Calculations on a free-standing (100) film of 6 cation layers cut from antipolar orthorhombic (Pbca) ZrO2 (indexed on a 10.1 × 5.3 × 5.1 Å cell, with 2 H2O taken up on each face per 27 Å² cell) with r2SCAN+rVV10 (remark: not checked against measurements) yield a mean bond length of O bound to 4 cations (at the surface) of 2.18 Å, a mean Bader charge of O bound to 4 cations (at the surface) of -1.35 e, a mean bond length of OH bound to 1 cation (at the surface) of 2.00 Å, a mean Bader charge of OH bound to 1 cation (at the surface) of -0.66 e, a mean bond length of OH bound to 2 cations (at the surface) of 2.17 Å and a mean Bader charge of OH bound to 2 cations (at the surface) of -0.69 e.